Simulation summary

Formula; Symmetry; Method; Result
GaAlPt4Sc6; C2/m; DFT (r2SCAN); "mean distance from Al to its 12 nearest neighbours 2.959 Å; mean distance from Ga to its 12 nearest neighbours 2.975 Å"
ordered MgAl2.5In0.5; C222; DFT (r2SCAN); mean distance from Al to its 12 nearest neighbours 2.961 Å